CCSD(T)//PBE0-D3(BJ) run on gas-phase reaction Mg(OEt)2 + H2O → Mg(OH)(OEt) + EtOH (remark: not checked against measurements) finished: reaction enthalpy at 298 K = 3.1 kJ/mol
r2SCAN+rVV10//rev-vdW-DF2 run on Rh(111) with adsorbed cyclo-SiSiSi (remark: the same calculation in rev-vdW-DF2 missed its lab check; an adsorbate's atoms are at most weakly bonded to each other; the slab's lower magnetic state isn't used) finished: formation energy (against SiH4(g) and H2(g)) = -4.43 eV
r2SCAN with semicore states run on amorphous In-Ga-Zn oxide (In:Ga:Zn = 2:1:2), Zn atom (bonded to 4 O at 1.91 to 2.07 Å), defect-free, quenched sample 2 (remark: such values missed their lab check; a learned potential made the glass; the sign means little, as η is near 1) finished: quadrupole coupling C_Q of ⁶⁷Zn = -19.0 MHz
CCSD(T)//ωB97X-D3(BJ) run on the gas-phase dissociative ionization e⁻ + LaCl2Br → LaCl2⁺ + Br + 2 e⁻ (remark: not checked against measurements) finished: thermochemical threshold energy at 0 K = 10.58 eV